Simulation summary

| Formula | Symmetry | System | Functional | Remark | Nuclear quadrupole coupling constant CQ of ⁴⁷Ti [MHz] | Quadrupole asymmetry parameter |
|---|---|---|---|---|---|---|
| rutile titanium dioxide | P4₂/mnm | interstitial H atom, charge 0, spin 1/2, about C1 symmetry, nucleus: Ti with 6 O at 1.90 to 2.01 Å, 3.56 Å from the atom with the most spin | HSE06 | not checked against measurements | -15.8 | 0.46 |